Calculated properties

With optPBE-vdW, we obtain for RhNiCu2Al4 (space group Imma) a density of states within about 0.4 eV of the Fermi energy of 0.301 states/eV per atom. With BEEF-vdW, we obtain for La4AgZn2Al (space group C2/m) (chemically ordered, R-3m) a density of states within about 0.4 eV of the Fermi energy of 0.956 states/eV per atom. With AM05, we obtain for Ti2Al3Ru3 (space group R-3m) a density of states within about 0.4 eV of the Fermi energy of 0.813 states/eV per atom. With rMS-RPBEl, we obtain for Sr2PdGa3 (space group Fmmm) a density of states within about 0.4 eV of the Fermi energy of 0.626 states/eV per atom. Calculations on Mg2Y2Rh4SnSi3 (space group P1) with PBEsol yield a density of states within about 0.4 eV of the Fermi energy of 0.454 states/eV per atom. With HSE06, we obtain for Sc3SnO2 (space group P63/mmc) a density of states within about 0.4 eV of the Fermi energy of 0.362 states/eV per atom, a modulus of rigidity (Hill average) of 83.36 GPa, an E_VRH of 205.5 GPa, an elastic modulus C11 of 241.4 GPa, an elastic modulus C12 of 64.84 GPa and an elastic modulus C13 of 79.86 GPa. Calculations on ordered ZrS0.5Se1.5 (space group Pmm2) with EV93 yield a density of states within about 0.4 eV of the Fermi energy of 0.354 states/eV per atom. With PBEsol, we obtain for triiron tetraselenide (Fe3Se4) (space group Fd-3m) (remark: not the ground state) a density of states within about 0.4 eV of the Fermi energy of 1.245 states/eV per atom and a spin polarization near the Fermi level of -58.42 %. With optPBE-vdW, we obtain for ScCu4As2 (space group P4_2/mnm) a density of states within about 0.4 eV of the Fermi energy of 0.326 states/eV per atom. Calculations on Ru5Pt2Si2Ge2 (space group P3m1) (at 5 GPa) with MS0 yield a density of states within about 0.4 eV of the Fermi energy of 0.643 states/eV per atom. With AM05, we obtain for Ti4InP3 (space group P6_3/mmc) a density of states within about 0.4 eV of the Fermi energy of 0.544 states/eV per atom. With PBEsol, we obtain for In2GaAs3 (space group C2/m) (+1% biaxial strain in the (001) plane) a density of states within about 0.4 eV of the Fermi energy of 0.332 states/eV per atom, an E_strained − E_unstrained of 2.001 meV atom⁻¹ and a mean in-plane normal stress in the tension-positive convention of 1.527 GPa. Calculations on Mg2GdAg (space group I4/mmm) (at 4.5 GPa) with vdW-DF2 yield a density of states within about 0.4 eV of the Fermi energy of 1.420 states/eV per atom and a largest atomic spin magnetic moment of 6.853 μB. Calculations on MgAg2TeSe4 (space group Imma) (Imma configuration, 46% heteroatomic pairs) with WC yield a density of states within about 0.4 eV of the Fermi energy of 0.344 states/eV per atom. With HSE06, we obtain for IrCo6Ni5 (space group Cmmm) a density of states within about 0.4 eV of the Fermi energy of 0.409 states/eV per atom, a spin polarization near the Fermi level of -45.61 % and a largest atomic spin magnetic moment of 2.180 μB. Calculations on Sb4S3 (space group R-3m) (-1.5% (0001) biaxial strain, out-of-plane dimension fixed) with MS-B86bl yield a density of states within about 0.4 eV of the Fermi energy of 0.126 states/eV per atom. With PBEsol, we obtain for KFeO3 (space group Pm-3m) (magnetic configuration: parallel) a density of states within about 0.4 eV of the Fermi energy of 0.454 states/eV per atom, a spin polarization near the Fermi level of -27.19 % and a largest atomic spin magnetic moment of 2.508 μB. With mBEEF, we obtain for Ti4InAs3 (space group P6_3/mmc) a density of states within about 0.4 eV of the Fermi energy of 0.657 states/eV per atom. With AM05, we obtain for WTi3S4Se4 (space group R3m) a density of states within about 0.4 eV of the Fermi energy of 0.474 states/eV per atom. With HSE06, we obtain for NiPtTe10 (space group C2/m) (-2% isotropic strain within the (001) plane) a density of states within about 0.4 eV of the Fermi energy of 0.288 states/eV per atom. Calculations on Ti4BC (space group Imma) (at 8 GPa) with r2SCAN yield a density of states within about 0.4 eV of the Fermi energy of 0.623 states/eV per atom. Calculations on Sb3Ga3N5As (space group P3m1) (+1% isotropic strain within the (0001) plane) with r2SCAN+rVV10 yield a density of states within about 0.4 eV of the Fermi energy of 0.212 states/eV per atom. Calculations on FeRh2Se4 (space group P-1) with LDA yield a density of states within about 0.4 eV of the Fermi energy of 0.677 states/eV per atom and a largest atomic spin magnetic moment of 1.639 μB. Calculations on Zn9Ni2Au (space group P4/mmm) with PBEsol+SOC yield a density of states within about 0.4 eV of the Fermi energy of 0.309 states/eV per atom.